Computed values

[hybrid DFT (HSE06)] BaGaSnH [P3m1]: calculated band gap = 0.81 eV
[hybrid DFT (HSE06)] Lu₃SeSF₅ [R3m]: calculated band gap = 3.01 eV